First-principles data

formula  space group  case  method  remark  total magnetic moment per atom [μ_B/atom]  lab value
Mn3ZnC (manganese zinc carbide)  Pm-3m  +2.4% biaxial strain in the (110) plane, other dimensions held  BLYP  -  1.44  unstrained Mn3ZnC (cubic perovskite, Pm-3m): saturation moment per atom = 0.942 μB (ferromagnetic cubic phase, extrapolated from 231 K)
ZrMn2O6 (zirconium manganese oxide)  P-31m  -  AM05+U+SOC  not the ground state  0.67  -
Mg3MnO4 (magnesium manganese oxide)  Pm-3m  -  DFT (PBEsol)  -  0.00  -
nickel trifluoride  R-3c  on the lattice of PdF3  rMS-RPBEl  -  0.25  -
Pr2Mn4Si3Ge  Amm2  -  PBEsol+SOC  doubtful  1.02  -
intermetallic YTiCu2  P4/mmm  -  PBEsol+SOC  -  0.17  -
Co3Si2  R-3m  on the lattice of Co3Ge2  r2SCAN meta-GGA  -  0.40  -
NiPtF6 (nickel platinum fluoride)  R-3  -1.5% biaxial strain in the (10-10) plane  DFT (PBEsol)  -  0.25  unstrained NiPtF6 (LiSbF6 type, R-3): saturation moment per atom = 0.136 μB (4.2 K, magnetization vs 1/H)
NaLaVO4 (sodium lanthanum vanadium oxide)  P4/nmm  -0.75% uniaxial strain along [001]  DFT (PBEsol)  not the ground state  0.11  -
NiRu3Co4  C222  -  HSE06 hybrid DFT  -  1.57  -
VGeO4  I-4  -3% uniaxial strain along [001], other dimensions held  r2SCAN meta-GGA  -  0.17  -
NbVIr2O8 (niobium vanadium iridium oxide)  Immm  -  DFT (PBEsol)  -  0.07  -